orthorhombic Zr4SiN2 (space group Cmcm) was studied in r2SCAN, where its shear modulus equals 102 GPa and its Young's modulus equals 258 GPa.